| Formula | Symmetry | System | Method | Cell volume per atom [Å^3/atom] |
|---|---|---|---|---|
| tetragonal Ta5Ge3 | I4/mcm | under biaxial strain of +0.75% in the (001) plane | PBE | 17.0 |